Within r²SCAN+rVV10, rhombohedral magnesium telluride (R3̄m, rhombohedral) (at 300 kelvin) is found to have a κ_lat of 6.5 W/(m K), a κ_lat without phonon-isotope scattering of 6.7 W/(m K), a κph with boundary scattering for 100 nm grains of 3.6 W/(m K), a lattice component of thermal diffusivity of 5.5 mm²/s, a CV of 1.18 MJ/(m³ K) and an anharmonic linewidth/frequency (heat-capacity-weighted, %) of 1.5.